{"formula": "amorphous HfO2 with 6.7 OH per nm²", "case": "surface O atom (bonded to Hf, and to C of the adsorbate; accepting an H bond from O; 1.7 Å below the adsorbate-free surface's top heavy atom) beside intact adsorbed CF3COOH, coverage 0.84 per nm²", "xc": "r2SCAN on r2SCAN+rVV10 geometries", "remark": "one small patch, and a learned potential made the glass; at best metastable, as a reacted form is lower; a bond of the surface opens", "Bader charge of O (ground state) [e]": -1.25, "Bader charge of O (with the core hole, counting its charge) [e]": -0.73}
{"formula": "bare RuAl(110)", "case": "O atom (bonded to C and Si, and to Ru of the surface) of intact adsorbed SiMe3(OMe), coverage 1.00 per nm²", "xc": "r2SCAN on r2SCAN+rVV10 geometries", "remark": "at best metastable, as a reacted form is lower", "Bader charge of O (ground state) [e]": -1.36, "Bader charge of O (with the core hole, counting its charge) [e]": -0.82, "adsorbate's gain of Bader electrons with the core hole (which overstates the charge transfer)": 0.34}
{"formula": "amorphous Si3N4 with NH2 and NH surface densities of 4.3 and 4.3 nm⁻², respectively", "case": "O atom (in CH3O3S; bonded to S, and to Si of the surface) of reacted MeSO3H (split into CH3O3S (on Si) and H (on N)), surface coverage 0.86 nm⁻²", "xc": "r2SCAN on r2SCAN+rVV10 geometries", "remark": "one small patch, and a learned potential made the glass; the surface is metastable, as it has a lower form; other products may be lower", "Bader charge of O (ground state) [e]": -1.47, "Bader charge of O (with the core hole, counting its charge) [e]": -0.86, "adsorbate's gain of Bader electrons with the core hole (which overstates the charge transfer)": 0.14}
{"formula": "am-Al2O3 with a surface OH concentration of 7.2 per nm²", "case": "surface O atom (bonded to H and 2 Al; donating an H bond to O; 2.5 Å below the adsorbate-free surface's top heavy atom) beside reacted SiCl2 (turned into Cl2HOSi (with OH from the slab, on Al)), surface coverage 0.90 nm⁻²", "xc": "r2SCAN on r2SCAN+rVV10 geometries", "remark": "one small patch, and a learned potential made the glass; the surface is metastable, as it has a lower form; other products may be lower", "Bader charge of O (ground state) [e]": -1.56, "Bader charge of O (with the core hole, counting its charge) [e]": -0.91}
{"formula": "am-SiO2 with a surface OH concentration of 4.1 per nm²", "case": "O atom (in a molecule with no bond to the surface; bonded to C and Si; accepting an H bond from O) of intact adsorbed SiMe3(OMe), surface coverage 0.69 nm⁻²", "xc": "r2SCAN on r2SCAN+rVV10 geometries", "remark": "one small patch, and a learned potential made the glass; the surface is metastable, as it has a lower form", "Bader charge of O (ground state) [e]": -1.38, "Bader charge of O (with the core hole, counting its charge) [e]": -0.79, "adsorbate's gain of Bader electrons with the core hole (which overstates the charge transfer)": 0.09}
{"formula": "bare cubic TaN(100), distorted", "case": "O atom (bonded to H and C, and to Ta of the surface) of intact adsorbed HCOOH, coverage 0.65 per nm²", "xc": "r2SCAN on r2SCAN+rVV10 geometries", "remark": "the thin slab distorts; the surface is metastable, as it has a lower form; at best metastable, as a reacted form is lower", "Bader charge of O (ground state) [e]": -1.17, "Bader charge of O (with the core hole, counting its charge) [e]": -0.85, "adsorbate's gain of Bader electrons with the core hole (which overstates the charge transfer)": 0.59}
{"formula": "half-monolayer (2×1) phase of O in triply coordinated sites on Mo(110)", "case": "surface O atom (bonded to 3 Mo, and to Sn of the adsorbate; 0.1 Å above the adsorbate-free surface's top heavy atom; one of 2 alike) beside intact adsorbed Sn(NMe2)4, surface coverage 0.89 nm⁻²", "xc": "r2SCAN on r2SCAN+rVV10 geometries", "Bader charge of O (ground state) [e]": -1.19, "Bader charge of O (with the core hole, counting its charge) [e]": -0.80}
{"formula": "HfZrO4", "sg": "Pc", "case": "N on O's site next to Si on Hf's site, polar orthorhombic phase, Hf and Zr in alternate (001) planes, charge -1, on the O site with 2 Hf at 2.12 to 2.24 Å and 2 Zr at 2.15 to 2.26 Å", "xc": "r²SCAN", "Bader charge of O (mean over 2 atoms 2.0 Å from the defect's centre) [e]": -1.51, "Bader charge of O (one atom 2.3 Å from the defect's centre) [e]": -1.50, "Bader charge of O (one atom 2.5 Å from the defect's centre) [e]": -1.27, "Bader charge of O (one atom 2.6 Å from the defect's centre) [e]": -1.28, "Bader charge of Zr (one atom 2.9 Å from the defect's centre) [e]": 2.64, "Bader charge of Zr (one atom 3.0 Å from the defect's centre) [e]": 2.62}
{"formula": "bare NiSi(010), in the setting Pnma, whose b is the shortest axis", "case": "O atom (in Cl3MoO; bonded to Mo, and to Si of the surface) of reacted MoOCl4 (split into Cl3MoO (on Ni and Si) and Cl (on Si)), coverage 0.89 per nm²", "xc": "r2SCAN on r2SCAN+rVV10 geometries", "remark": "the thin slab distorts; the surface is metastable, as it has a lower form; other products may be lower", "Bader charge of O (ground state) [e]": -1.29, "Bader charge of O (with the core hole, counting its charge) [e]": -0.85, "adsorbate's gain of Bader electrons with the core hole (which overstates the charge transfer)": 0.75}
{"formula": "monoclinic ZrO2", "sg": "P2_1/c", "case": "Cu replacing Zr (CuZr), charge -3, atom: O with 3 Zr at 2.05 to 2.17 Å, 3.1 Å from the defect", "xc": "r²SCAN", "Bader charge of O (ground state) [e]": -1.32, "change in the Bader charge of O (from the perfect crystal) [e]": 0.04}
{"formula": "bare amorphous InGaZnO4", "case": "surface O atom (bonded to Ga and In, and to Mg of the adsorbate; 0.1 Å below the adsorbate-free surface's top heavy atom) beside intact adsorbed MgCp2, coverage 0.86 per nm²", "xc": "r2SCAN on r2SCAN+rVV10 geometries", "remark": "one small patch, and a learned potential made the glass; partly dissociated, with a bond stretched by over 18%; at best metastable, as a reacted form is lower", "Bader charge of O (ground state) [e]": -1.32, "Bader charge of O (with the core hole, counting its charge) [e]": -0.80}
{"formula": "Ni2Si", "sg": "Pnma", "case": "O migration by the interstitial mechanism, at the highest saddle for diffusion in three dimensions, O next to 1 Si and 2 Ni", "xc": "r²SCAN", "Bader charge of O [e]": -1.38, "Bader volume of O [Å³]": 8.7}